Simulation summary

compound; symmetry; case; functional; remark; result
InCl; -; sheet, on the lattice of InBr; WC; -; directionally averaged hole effective mass (harmonic mean) 0.694 m₀
ordered AlP₀.₂₅As₀.₇₅; Pc; -; PBE+D3; -; directionally averaged hole effective mass (harmonic mean) 0.253 m₀
Cr1 Mg2 O8 S1; Amm2; -; GGA-PBE; doubtful; directionally averaged hole effective mass (harmonic mean) 1.986 m₀
O6 Sr2 Ti1 Zr1; Fm-3m; +2% biaxial strain in the (111) plane, other dimensions held; GGA-PBEsol; -; "directionally averaged hole effective mass (harmonic mean) 1.260 m₀; ΔE vs. the undeformed cell 11.94 meV per atom; average in-plane normal stress (+ tensile, − compressive) 7.448 GPa"
Pb1 S1 Se1 Zn1; P3m1; at 6 GPa; WC; -; directionally averaged hole effective mass (harmonic mean) 0.597 m₀
TiZrO4; R-3m; at 10 GPa; LAK; -; directionally averaged hole effective mass (harmonic mean) 0.739 m₀
Au1 Cu1 In2 O4; C2/m; -2.4% uniaxial strain along [100], other dimensions held; vdW-DF; doubtful; directionally averaged hole effective mass (harmonic mean) 0.927 m₀
Na2 O3 Pt1; Fddd; -1% biaxial strain in the (001) plane; GGA-PBE; -; "directionally averaged hole effective mass (harmonic mean) 1.951 m₀; ΔE vs. the undeformed cell 1.626 meV per atom; average in-plane normal stress (+ tensile, − compressive) -1.977 GPa"
orthorhombic MgSiN2; Pna21; -3% biaxial strain in the (100) plane, other dimensions held; GGA-PBEsol; -; "directionally averaged hole effective mass (harmonic mean) 1.374 m₀; ΔE vs. the undeformed cell 27.64 meV per atom; average in-plane normal stress (+ tensile, − compressive) -14.46 GPa"
Ba1 Te2; I4/mcm; +2% biaxial strain in the (001) plane; GGA-PBEsol; -; "directionally averaged hole effective mass (harmonic mean) 0.387 m₀; ΔE vs. the undeformed cell 5.501 meV per atom; average in-plane normal stress (+ tensile, − compressive) 1.186 GPa"
Sr2HfZrO6; P4/mbm; -; GGA-PBEsol; doubtful; directionally averaged hole effective mass (harmonic mean) 2.551 m₀
Ba3SnTi2O9; Cmmm; -; GGA-PBE; doubtful; directionally averaged hole effective mass (harmonic mean) 1.207 m₀
ordered MoTe₀.₅S₁.₅; Cm; +3% uniaxial strain along [001], other dimensions held; DFT-LDA; -; directionally averaged hole effective mass (harmonic mean) 0.809 m₀
K2TeOF4; Cmcm; at 1.5 GPa; GGA-PBEsol; doubtful; directionally averaged hole effective mass (harmonic mean) 6.632 m₀
GeSi7C8; P3m1; -1.5% uniaxial strain along [0001]; GGA-PBE; -; "directionally averaged hole effective mass (harmonic mean) 0.688 m₀; ΔE vs. the undeformed cell 3.956 meV per atom; uniaxial stress (+ tensile, − compressive) -7.840 GPa"
ordered InP₀.₃₇₅As₀.₆₂₅; Amm2; -; r²SCAN; -; directionally averaged hole effective mass (harmonic mean) 0.081 m₀